Relaxed structures from a DFT study of these cases:
- perovskite BaTiO3 with 1 Ba for Ti and 1 O vacancy in 8 formula units; lowest arrangement found, stress-free
- rock-salt BaO; stress-free

They can include metastable forms, forms that only their symmetry keeps from distorting, and reference structures, such as a clean host or a free molecule. Many lattices were held, and may come from another functional. Learned potentials proposed many of the starting structures, and made any amorphous part.

A crystal, started in the perovskite structure (9 Ba, 23 O and 7 Ti atoms), relaxed in PBEsol with the lattice free:
39
Lattice="8.0269 0.0397 -0.0122 0.0364 8.0288 0.0097 -0.0115 0.0138 8.8683" pbc="T T T"
O 0.298 1.828 2.022
O 6.312 7.852 2.014
O 3.429 1.424 2.119
O 1.987 4.15 2.109
O 6.72 4.719 2.116
O 3.996 6.161 2.106
O 1.05 7.088 2.106
Ba 5.85 2.297 2.178
Ti 1.923 2.319 2.525
Ti 5.827 6.226 2.522
Ti 2.211 5.935 2.607
O 1.902 2.195 4.35
O 5.953 6.25 4.346
Ba 7.982 0.168 4.44
O 2.078 6.071 4.414
Ba 3.96 0.234 4.68
O 5.925 2.225 4.702
Ba 7.914 4.191 4.678
Ba 4.005 4.145 4.835
O 1.938 0.134 6.465
O 1.965 4.144 6.53
O 4.004 6.185 6.529
O 8.014 6.213 6.463
O 5.964 0.179 6.573
Ti 6.083 2.067 6.623
O 3.875 2.155 6.554
O 7.97 2.187 6.572
O 5.994 4.276 6.552
Ti 1.978 2.161 6.73
Ti 1.924 6.227 6.661
Ti 5.989 6.173 6.728
O 2 6.15 8.433
O 1.962 2.166 8.499
O 5.875 2.277 8.488
O 5.983 6.189 8.497
Ba 3.933 4.218 8.558
Ba 3.952 0.118 8.734
Ba 8.031 4.201 8.732
Ba 8 0.152 8.835
